Simulation summary

At the r2SCAN meta-GGA level, monoclinic Ba4PtAg intermetallic (space group C2/m) shows an average volume per atom of 49.2 Å^3/atom.